Calculated properties

BiTiTaO6 in P-31c was studied in r²SCAN, where its bulk modulus K equals 155 GPa.
Fe2Si3Zr3 in Cmcm was studied in r²SCAN, where its bulk modulus K equals 147 GPa.
Within r²SCAN, Mn2PdAu3 in Cmmm is found to have a bulk modulus K of 136 GPa.
Within r²SCAN, LaRhZn2 in Cmcm is found to have a bulk modulus K of 76 GPa.
FeO8P2Zn2 in P-1 was studied in r2SCAN+U, where its bulk modulus K equals 120 GPa.
Within r²SCAN, hexagonal Li3Sb is found to have a bulk modulus K of 30 GPa.
Within r²SCAN, Sr2AgAuP2 in P-6m2 is found to have a bulk modulus K of 66 GPa.
GaMnRhTi in I-4m2 was studied in r²SCAN, where its bulk modulus K equals 154 GPa.
Within r²SCAN, Mo4TaW5 in P4/mmm is found to have a bulk modulus K of 290 GPa.
Ca2SnBi5 in Cmmm was studied in r2SCAN+rVV10, where its bulk modulus K equals 51 GPa.
Within r2SCAN+rVV10, Ca5FSb3 in I4/mcm is found to have a bulk modulus K of 44 GPa.
Within r²SCAN, Al2Ga2O9Sb2 in Pbam is found to have a bulk modulus K of 120 GPa.